Simulation summary

CH3 adsorbed on the PF3-precovered (4.3 nm⁻²), Co/Si-terminated CoSi(100) surface (1.17 nm² surface supercell) was studied in RPBE//rev-vdW-DF2 (remark: the same calculation in rev-vdW-DF2 missed its lab check on clean surfaces), where its adsorbate binding energy (negative = attractive) equals -1.63 eV and its change in E_ads with respect to the pristine surface (positive = less strongly bound) equals 0.15 eV.
Al(Me-amd)Cl2 adsorbed on NiAl(100) with Al termination (Me-amd: N,N'-dimethylacetamidinate) was studied in optB88-vdW//rev-vdW-DF2 (remark: the same calculation in rev-vdW-DF2 missed its lab check), where its adsorbate binding energy (negative = attractive) equals -3.62 eV and its formation energy referenced to solid Al and gas-phase CH4, NH3, HCl and H2 equals -3.03 eV.
Si2Cl6 adsorbed on the F-precovered Si-terminated C54-TiSi2(111) surface (13.2 F/nm²) (1.36 nm² surface supercell) was studied in rev-vdW-DF2 (remark: this method missed its lab check on clean surfaces; the surface itself rearranges; the layer rearranges into a lower form than its reference; the layer has a lower arrangement that the search missed; the search may have missed a lower arrangement of the layer; may include a further rebuilding of the surface; the layer is metastable), where its adsorbate binding energy (negative = attractive) equals -0.42 eV and its change in E_ads with respect to the pristine surface (positive = less strongly bound) equals 0.07 eV.
Within r2SCAN+rVV10//rev-vdW-DF2, CH3OH adsorbed on Ir(211) precovered with 1.8 CH2CHCH2 per nm² (1.09 nm² cell) (remark: the same calculation in rev-vdW-DF2 missed its lab check on clean surfaces) is found to have an adsorbate binding energy (negative = attractive) of -0.89 eV and a change in E_ads with respect to the pristine surface (positive = less strongly bound) of 0.22 eV.
Within ωB97M-V//r2SCAN+rVV10, SiH2(NEt2)2 adsorbed on fluorinated bixbyite In2O3(111), with 3.4 bridging F per nm² (coverage 0.56 per nm², intact) (remark: not checked against measurements; at best metastable, as a reacted form is lower in r2SCAN+rVV10; a bond of the surface opens) is found to have an electronic adsorption energy ΔE_ads, exothermic negative of -1.93 eV.
HF adsorbed on Si-terminated tetragonal MoSi2(112) precovered with 9.7 F per nm² (1.24 nm² cell) was studied in r2SCAN+rVV10//rev-vdW-DF2 (remark: the same calculation in rev-vdW-DF2 missed its lab check on clean surfaces; the surface itself rearranges; may include a further rebuilding of the surface), where its adsorbate binding energy (negative = attractive) equals -0.37 eV and its change in E_ads with respect to the pristine surface (positive = less strongly bound) equals -0.06 eV.
Within rev-vdW-DF2, adsorbed CH2CCH2 on the Al/Cu-terminated (001) facet of the η2 phase of CuAl (lattice parameters a > c > b) (remark: this method missed its lab check) is found to have an adsorbate binding energy (negative = attractive) of -2.38 eV and an E_form using CH4 gas and H2 gas as references of 2.32 eV.
Within HSE06-D3//r2SCAN+rVV10, SiMeCl3 adsorbed on bare monoclinic ZrO2(-111) (intact molecule, surface coverage 0.75 nm^-2) (remark: not checked against measurements; at best metastable, as a reacted form is lower in r2SCAN+rVV10) is found to have an electronic adsorption energy ΔE_ads, exothermic negative of -1.75 eV.
adsorbed SiF4 on Si-terminated Mo3Si(110) carrying 14.8 pre-adsorbed F per nm² (1.35 nm² surface supercell) was studied in optB88-vdW//rev-vdW-DF2 (remark: the same calculation in rev-vdW-DF2 missed its lab check on clean surfaces; the surface itself rearranges; the layer rearranges into a lower form than its reference; may include a further rebuilding of the surface), where its adsorbate binding energy (negative = attractive) equals -0.33 eV and its change in E_ads with respect to the pristine surface (positive = less strongly bound) equals -0.04 eV.
SiH3Cl adsorbed on the CH2CHCH2-precovered (1.7 nm⁻²), Ni/Si-terminated NiSi(111) surface (1.16 nm² surface supercell) was studied in RPBE//rev-vdW-DF2 (remark: the same calculation in rev-vdW-DF2 missed its lab check on clean surfaces), where its adsorbate binding energy (negative = attractive) equals 0.23 eV.
CH3CH2I(ads) on I-precovered Mo(110) with an I areal density of 5.3 × 10^14 cm⁻² (1.12 nm² surface supercell) was studied in rev-vdW-DF2 (remark: this method missed its lab check on clean surfaces), where its adsorbate binding energy (negative = attractive) equals -0.77 eV and its change in E_ads with respect to the pristine surface (positive = less strongly bound) equals 0.64 eV.
Within rev-vdW-DF2, CH3CH2I adsorbed on Ru(0001) precovered with 2.9 tmm per nm² (1.02 nm² cell, tmm: trimethylenemethane) (remark: this method missed its lab check on clean surfaces) is found to have an adsorbate binding energy (negative = attractive) of -0.36 eV.
Zr(NMe2)4 adsorbed on GaN(0001), with NH2 on three in four of the top Ga atoms and NH3 on the rest (coverage 0.95 per nm², intact) was studied in ωB97M-V//r2SCAN+rVV10 (remark: not checked against measurements; the slab has an unscreened polarization field), where its electronic adsorption energy ΔE_ads, exothermic negative equals -0.90 eV.
the SiH3CH3 adsorbate on a tetragonal WSi2(112) slab with Si termination and a pre-existing O adlayer of 12.9 atoms nm⁻² (1.24 nm² surface supercell) was studied in optB88-vdW//rev-vdW-DF2 (remark: the same calculation in rev-vdW-DF2 missed its lab check on clean surfaces; the surface itself rearranges; may include a further rebuilding of the surface), where its adsorbate binding energy (negative = attractive) equals -0.69 eV.
Within HSE06-D3//r2SCAN+rVV10, SiMe3Cl adsorbed on α-cristobalite SiO2(101) with 4.9 Cl per nm² (intact molecule, surface coverage 0.61 nm^-2) (remark: not checked against measurements) is found to have an electronic adsorption energy ΔE_ads, exothermic negative of -0.41 eV.
CoCp2 adsorbed on chlorinated monoclinic HfO2(-111), with 2.3 terminal Cl and 6.9 bridging Cl per nm² (intact molecule, surface coverage 0.76 nm^-2) was studied in HSE06-D3//r2SCAN+rVV10 (remark: not checked against measurements; the gap nearly closes, so it's sensitive to the cell and method), where its electronic adsorption energy ΔE_ads, exothermic negative equals -0.50 eV.